Simulation summary

formula & space group & system & functional & E_vac − E_VBM [eV] \\
\hline
In2GaP3 (indium gallium phosphide) & No. 119 & (100) surface plane, t_film = 6.1 Å & GGA-PBEsol & 5.17 \\